DFT results

r2SCAN ΔSCF predicts that F on O's site next to Y on Al's site in alpha-Al2O3 (R-3c) (charge +1, atom: O with 3 Al at 1.84 to 1.94 Å and 1 Y at 2.28 Å, 2.3 Å from the defect) (remark: such values missed their lab check) has an O 1s BE shift vs. pristine crystal of 0.17 eV, an O 1s BE shift due to initial-state effects, relative to the perfect lattice of 0.32 eV and a final-state term of the O 1s CLS (referenced to the defect-free bulk) of -0.15 eV.

PBEsol ΔSCF on r2SCAN geometries predicts that Bi replacing Hf in hafnon (HfSiO4) (charge +1, atom: O with 1 Si at 1.65 Å, 1 Bi at 2.14 Å and 1 Hf at 2.26 Å, 2.1 Å from the defect) (remark: such values missed their lab check) has an O 1s BE shift vs. pristine crystal of 0.49 eV.